| Formula | Space group | Case | Theory | Remark | Result |
|---|---|---|---|---|---|
| TaN | Fm-3m | free-standing 1.09 nm thick (110) film, 7 atomic layers | DFT (r2SCAN) | magnetic here, unlike the bulk, perhaps spuriously | relaxed interlayer spacing (layers 1 and 2 from the top) 1.409 Å; relaxed interlayer spacing (layers 2 and 3 from the top) 1.583 Å; relaxed interlayer spacing (layers 3 and 4 from the top) 1.542 Å |
| amorphous phase of In-Ga-Zn-O with 3:1:2 cation stoichiometry | - | In atom (neighbours O at 2.11, 2.13, 2.16, 2.22, 2.33 and 2.39 Å; nearest metal Ga at 2.90 Å; 3.64 Å from the defect) at an O vacancy (charge +2; the missing O was bonded to 1 In, 2 Ga and 1 Zn; nearest metals Zn at 2.2 Å, Ga at 2.3 Å, Ga at 2.4 Å, In at 2.5 Å and Zn at 3.4 Å) | LAK ΔSCF on r2SCAN geometries | not checked against measurements; a learned potential made the glass; without the cell's charged background, about 0.2 eV higher per unit of positive charge | core-level In 3d binding-energy shift (relative to its element's mean in the defect-free film) 0.17 eV |
| Mo(C6H6)(CO)3 adsorbed on Mo(110) with a precoverage of 9.1 CO nm⁻² | - | simulation cell of 1.75 nm² in the surface plane | optB88-vdW//rev-vdW-DF2 | the same calculation in rev-vdW-DF2 missed its lab check on clean surfaces; it may split as it lands | change in adsorption energy from the clean surface (positive if weaker) 0.39 eV |
| a-InGaZnO4 | - | reaction Ga-O + NH3 → Ga-NH2 + H-O of one molecule with one Ga-O bond, in the product, for one typical 1.84 Å Ga–O bond, with the attacked Ga bonded to 4 O and the leaving O to 2 Ga and 1 Zn at 115° and 122° to the bond | r2SCAN+rVV10 | a learned potential made the glass; other bonds change too; the attacked bond doesn't fully break | distance from the attacked Ga to the leaving O 2.01 Å; distance from the attacked Ga to the molecule's N 2.06 Å; distance from the molecule's N to the transferred H 2.50 Å; distance from the leaving O to the transferred H 1.01 Å |
| H⁺ attached to O at the 180° (110) DW in polar o-phase Hf0.5Zr0.5O2 (Pca2_1) | - | tetragonal pattern reversed, polar layers in register, cations ordered in planes alternating along c, charge +1, defect at (0.25, 0.75, 0.25) of the non-polar parent cell, 3-fold O site, one defect per 74 Å² of wall, wall moving with O crossing the cation plane | PBEsol on r2SCAN+rVV10 geometries | not checked against measurements; depends on the cell's width | barrier for the same area of wall without the defect 0.256 eV |
| zinc-blende GaAs | F-43m | Se on As's site next to a vacancy of As, net spin 1 μB at charge +1 and 0 μB at charge 0 | hybrid DFT (HSE06) | one charge is never the lowest (negative U); from an extrapolated curve; such values missed their lab check | relaxation energy (charge +1, from the geometry of charge 0) 0.46 eV |
| polar orthorhombic (Pca21) HfO2 with Sc on 6.25% of the cation sites and V on 6.25% of the cation sites | - | stress-free, one Hf28Sc2V2O64 SQS, monodomain, 1 = long axis, 3 = polarization direction with fluorite as the nonpolar reference | DFT (PBEsol) | not checked against measurements | elastic constant C44 76 GPa; elastic constant C55 61 GPa; elastic constant C66 94 GPa |
| amorphous ternary oxide containing indium and gallium in a mole ratio of 2 to 1 | - | O atom (of a hydroxyl; neighbours In at 2.20 Å (which has 6 O), In at 2.20 Å (7 O), In at 2.48 Å (6 O); H at 0.989 Å; 0.99 Å from the defect) at interstitial H (charge +1; as a hydroxyl; nearest metals In at 2.5 Å, In at 2.6 Å, Ga at 2.6 Å, In at 3.0 Å and In at 3.3 Å) | DFT (r2SCAN) | not checked against measurements; a learned potential made the glass; without the cell's charged background, about 0.2 eV higher per unit of positive charge; with the core hole its sign may differ | initial-state O 1s binding-energy shift (relative to its element's mean in the defect-free film) 0.71 eV; initial-state O 1s binding-energy shift (relative to the same atom without the defect) 1.11 eV |
| sixfold-coordinated site on the α-AlF3 (01-12) surface | - | ligand transfer F* + HCl → Cl* + HF, which hands Cl to a top Al atom (originally bonded to 6 F), lateral cell area of 1.92 nm² | ωB97M-V//r2SCAN+rVV10 | not checked against measurements | energy of the most strongly bound state found (relative to the separated reactants) -1.19 eV; reaction energy (from the most strongly bound state found to the separated products) 1.51 eV |
| bare Ir(111) | - | C atom (in C5H4; bonded to H and 2 C, and to Ir of the surface; C-C 1.48 to 1.49 Å, C-surface Ir 2.08 Å; one of 2 alike) of the adsorbed product of the step C5H5* → C5H4* + H* (earlier: Cp is adsorbed alone), coverage 0.98 per nm² | r2SCAN ΔSCF on r2SCAN+rVV10 geometries | its lab check passed, but had no case like this; the product may have lower forms | core-level C 1s binding energy (from the Fermi level, calibrated to one measured line) 283.82 eV |
| wurtzite AlN | P63mc | Ca on Al's site next to Si on Al's site, in its lowest form at each charge | DD-r2SCAN | not checked against measurements | relaxation volume (charge 0) 8.6 Å³; slope of the formation energy with tensile biaxial strain in the (001) plane (charge 0) -232 meV/%; slope of the formation energy with tensile strain under uniaxial stress along [100] (charge 0, minimum over orientations) -106 meV/%; slope of the formation energy with tensile strain under uniaxial stress along [100] (charge 0, maximum over orientations) -71 meV/% |
| a-Si2N2O | - | reaction Si-N + HCl → Si-Cl + H-N of one molecule with one Si-N bond, at one 1.87 Å Si–N bond selected for a low-energy product, attacked Si coordinated by 1 O and 3 N, leaving N by 3 Si at 89° and 153° to that bond | PBE0-D3(BJ) on r2SCAN+rVV10 geometries | not checked against measurements; a learned potential made the glass | energy of the molecule beside the bond before it reacts (relative to the free gas and the empty glass) 0.06 eV |
| sphalerite zinc telluride | - | substitutional Gd impurity at the Zn site (Gd_{Zn}), each chemical potential set to the energy per atom of the pure element | r2SCAN+rVV10 with HSE06 band edges | the guest's 4f shell is frozen; not checked against measurements | formation energy with Fermi level in mid gap -0.71 eV; most stable charge with Fermi level in mid gap 1 e |
| reaction Al(N(CH3)2)2Cl* → Al(N(CH3)2)Cl* + N(CH3)2* on Al/Cu-terminated η2-CuAl(001) (axes b < c < a) | - | - | harmonic transition-state theory on r2SCAN+rVV10//rev-vdW-DF2 | the same calculation in rev-vdW-DF2 missed its lab check on barriers; the barrier may be too low, as DFT didn't follow the whole path | log10 of the forward rate constant in s⁻¹ (200 °C) 2.4; log10 of the forward rate constant in s⁻¹ (300 °C) 4.4; log10 of the forward rate constant in s⁻¹ (400 °C) 5.8; log10 of the backward rate constant in s⁻¹ (300 °C, per site at unit coverages) 7.6; log10 of the reaction probability per collision from the gas (300 °C) 0.0 |
| RuTi | Pm-3m | Zr diffusing by the vacancy mechanism, from substitutional Zr on the Ru sublattice plus an Ru vacancy, the most stable pair having Zr on an Ti site | optB86b-vdW on r2SCAN geometries | not checked against measurements; a structure wasn't relaxed in its final electronic state; an upper bound; activation energies built on it missed their lab check | migration barrier (in all three dimensions) 4.31 eV |
| amorphous phase of In-Ga-Zn-O with 3:1:1 cation stoichiometry | - | In atom (bonded to 6 O at 2.12 to 2.31 Å), melt-quench model no. 5, without defects | r2SCAN with semicore states | such values missed their lab check, which had only other elements; a learned potential made the glass | quadrupole coupling C_Q of ¹¹⁵In 188 MHz |
| Si(001)–HfSiO4 interface | - | O atom (bonded to 2 Si at 1.67 to 1.68 Å with an angle of 139°; 1.7 Å from the defect's centre; at the interface) at a Si dangling bond (backed by two Si and one O) (charge 0; spin moment 1 μB; 0.7 Å into the Si from the interface) in a stack | hybrid DFT (HSE06) | one small model of the interface | intrinsic-atomic-orbital (IAO) charge of O (ground state) -0.89 e |
| baddeleyite-type hafnium oxide | - | Nb-H pair (Nb_{Hf}–H_{i}), charge -1, spin 1/2, about C1 symmetry, nucleus: O with 3 Hf at 2.08 to 2.22 Å, 1 H at 2.14 Å and 1 Nb at 2.18 Å, 2.18 Å from the atom with the most spin | PBEsol on HSE06 geometries | - | isotropic ¹⁷O hyperfine coupling a 3.52 MHz; axial ¹⁷O hyperfine coupling b (A∥ = a + 2b) -3.00 MHz; quadrupole coupling eQVzz/h of ¹⁷O -1.40 MHz; net spin on the atom (in its Voronoi cell) 0.028 electrons |
| amorphous phase of In-Ga-Zn-O with 4:2:3 cation stoichiometry | - | Zn atom (neighbours O at 1.90, 2.07 and 2.08 Å; H at 1.57 Å; nearest metal In at 3.07 Å; 1.57 Å from the defect) at an O vacancy holding one H (charge -1; as H on metal; the missing O was bonded to 3 In and 1 Zn; nearest metals In at 2.0 Å, In at 2.0 Å, Zn at 2.3 Å, In at 2.7 Å and Zn at 3.2 Å) | LAK ΔSCF on r2SCAN geometries | not checked against measurements; a learned potential made the glass; it may ionize in a larger cell; metals trap two of the electrons, and in HSE06 such forms are almost never as stable as charge +1; without the cell's charged background, about 0.2 eV higher per unit of positive charge | core-level Zn 2p binding-energy shift (relative to its element's mean in the defect-free film) -0.18 eV |
| Rh | Fm-3m | cleavage through a sheet of interstitial He in the (111) plane, 4.0 He per nm² or 1 per 4 primitive cells of the plane, neutral cell, cut between atomic planes 2.19 Å apart | DFT (r2SCAN) | not checked against measurements; r2SCAN probably overstates the clean faces' magnetism | change in the rigid work of separation per He atom (from the pure crystal's) -3.37 eV; peak traction (in rigid separation) 16.9 GPa; relative change in the peak traction (from the pure crystal's) -51.1 % |
| hydrogen interstitial defect in amorphous In-Al-Zn oxide of metal composition In:Al:Zn = 3:1:2 | - | - | HISS | a learned potential made the glass; not checked against measurements; some of its traps are shallow in r2SCAN, and may ionise in a larger cell | standard deviation over samples of the transition level (+1/-1, between each charge's most stable site) 0.10 eV |
| wurtzite gallium nitride | P63mc | Cd-Cd pair (Cd_{Ga}–Cd_{Ga}), charge -1, spin 1/2, about Cs symmetry, nucleus: Ga with 4 N at 1.90 to 1.96 Å, 3.09 Å from the atom with the most spin | hybrid DFT (HSE06) | the isotropic part lacks core polarization | principal ⁶⁹Ga hyperfine value (smallest in size) -12.8 MHz; principal ⁶⁹Ga hyperfine value (middle in size) -13.0 MHz; principal ⁶⁹Ga hyperfine value (largest in size) -14.0 MHz |
| HfZrO4 | Pc | F on O's site next to W on Hf's site, polar orthorhombic phase, Hf and Zr in alternate (001) planes, charge +1, spin 1, on the O site with 2 Hf and 1 Zr at a mean 2.11 Å, about C1 symmetry, nucleus: Zr with 7 O at 2.03 to 2.29 Å, 3.38 Å from the atom with the most spin | r2SCAN on HSE06 geometries | not checked against measurements | quadrupole coupling eQVzz/h of ⁹¹Zr 22.3 MHz |
| free-standing fluorite (Fm-3m) CeO2(111) slab with 6 cation layers | - | p(1×2), clean surfaces, 2 substitutional La at Ce sites with 1 O vacancy per 102 Å² cell, dopants in the middle of the film | one-shot HSE06 on r2SCAN+rVV10 orbitals and geometries | not checked against measurements; one-shot gaps come out too wide in this compound; the k-mesh can miss a band edge | electron affinity (face with the higher vacuum level) 2.85 eV; electron affinity (face with the lower vacuum level) 2.73 eV; calculated band gap (counting any surface states) 4.33 eV |